monoclinic TiSn3S4Se4 (Cm), uniaxial strain ∥ [100]: +1.5% | HSE06 | calculated band gap: 0.80 eV
Cs5Sr2As3 (I4/mmm), +1.5% biaxial strain in the (100) plane | LAK | calculated band gap: 0.42 eV
tetragonal ordered InP0.2As0.8 (I-4) | r2SCAN0 | calculated band gap: 1.44 eV
rock-salt RbF (Fm-3m) | PBEsol | calculated band gap: 5.38 eV; vs experiment: band gap = 10.35 eV (NaCl structure)
c-HfO2, at 6 GPa | LDA | calculated band gap: 3.65 eV; vs experiment: HfO2 (phase not stated): band gap = 5.6 eV (approximate, gate dielectric)
InBiS2 (P3m1), at 3 GPa | WC | calculated band gap: 0.00 eV
tetragonal MnNb2O6 (P42/mnm), uniaxial strain ∥ [110]: -0.8% | PBEsol | calculated band gap: 0.33 eV
hexagonal WS3 (P6/mmm), at 2 GPa | PBE | calculated band gap: 0.00 eV
cubic K2GaBO4 (F-43m) | LDA | calculated band gap: 3.19 eV
cubic LaCuO3, relaxed from P4/mmm | WC | calculated band gap: 0.00 eV
tetragonal ordered BeTe0.5S0.5 (P-4m2) | GW (G0W0 from PBE) | calculated band gap: 2.69 eV
tetragonal LiOH (P4/nmm), +1.5% [100] uniaxial strain, lateral dimensions fixed | PBE+D3 | calculated band gap: 4.18 eV